First-principles data

When an O atom (bonded to 1 Ga and 3 Zn; 3.65 Å from the defect) at interstitial H (charge +1; as a hydroxyl; nearest metals In at 2.5 Å, In at 2.7 Å, In at 2.7 Å, Ga at 2.7 Å and Ga at 2.8 Å) in glassy InGaZnO<sub>4</sub> is calculated with DFT-r2SCAN (remark: not checked against measurements; a learned potential made the glass; without the cell's charged background, about 0.2 eV higher per unit of positive charge; with the core hole its sign may differ), the O 1s BE shift (initial state only) vs. mean O BE of the defect-free film is -0.22 eV and the defect-induced initial-state shift in the O 1s binding energy of the same atom is 0.02 eV.